Computed values

selenium trioxide [R-3c]
functional: DFT (PBEsol)
shear modulus (Hill average): 124.0 GPa
Young's modulus (Hill average): 279.0 GPa
elastic constant C11: 245.1 GPa
elastic constant C12: -0.29 GPa
elastic constant C13: 89.18 GPa
elastic constant C33: 320.7 GPa